{"formula": "gas-phase reaction ScCl2(OtBu) → ScCl2 + OtBu", "xc": "ωB97M(2)//PBE0-D3(BJ)", "remark": "not checked against measurements", "bond strength as the dissociation enthalpy at T = 298 K [kJ mol⁻¹]": 504.6}